First-principles data

When the (001) surface of SmFe2Si2 (space group I4/mmm) is calculated with r2SCAN, the work function is 2.30 eV.